{"formula": "Ta2N", "sg": "P-31m", "case": "Ar trapped at a vacancy of N, the lowest of the inequivalent N sites", "xc": "RPBE on rescaled r2SCAN geometries", "remark": "not checked against measurements; the lowest interstitial has a host atom off its site, which may take a high barrier to reach; in the undisturbed crystal it would dissolve less, bind to vacancies more strongly and perhaps move faster", "log10 of the vacancies per host atom needed to trap half of the Ar (100 °C)": -16.2, "log10 of the vacancies per host atom needed to trap half of the Ar (400 °C)": -9.3, "log10 of the vacancies per host atom needed to trap half of the Ar (800 °C)": -6.1}
{"formula": "iridium oxide (IrO₂)", "sg": "P4₂/mnm, #136", "case": "one Ar atom captured by the Ir monovacancy", "xc": "r2SCAN+rVV10 on rescaled r2SCAN geometries", "remark": "not checked against measurements", "log10 of the vacancies per host atom needed to trap half of the Ar (100 °C)": -60.6, "log10 of the vacancies per host atom needed to trap half of the Ar (400 °C)": -33.9, "log10 of the vacancies per host atom needed to trap half of the Ar (800 °C)": -21.6}
{"formula": "TiSi2", "sg": "Fddd", "case": "Ar trapped at a vacancy of Si", "xc": "r2SCAN+rVV10 on rescaled r2SCAN geometries", "remark": "not checked against measurements; the small cell strains the interstitial, raising its energy", "log10 of the vacancies per host atom needed to trap half of the Ar (100 °C)": -64.4, "log10 of the vacancies per host atom needed to trap half of the Ar (400 °C)": -35.8, "log10 of the vacancies per host atom needed to trap half of the Ar (800 °C)": -22.5}